Computed values

cubic ZrBaO3 (space group #221), oxygen vacancy (VO) | HSE06 hybrid DFT (remark: further charges may be stable) | E(+/2+) - E_VBM: 3.35 eV | E_CBM - E(+/2+): 1.33 eV | E(0/+) - E_VBM: 4.23 eV | E_CBM - E(0/+): 0.46 eV
CaTe2O5 (space group #14), electron self-trapping | r2SCAN meta-GGA | E_trap: 0.93 eV | energy level below the conduction band minimum: 2.72 eV | lattice distortion energy: 1.79 eV | hopping activation energy Ea: 0.59 eV
Ca2TiO4 (space group Pnma), Al on Ti's site | r²SCAN with HSE06 band edges (remark: further charges may be stable) | 300 K emission peak width (FWHM) for capture of a CBM electron by the 0 charge state: 0.69 eV
Ta2Bi4O11 (space group #2), (001)-oriented surface, terminated by half a layer of O, with O beneath, from the bulk band edges | HSE06 hybrid DFT | electron affinity χ: 3.38 eV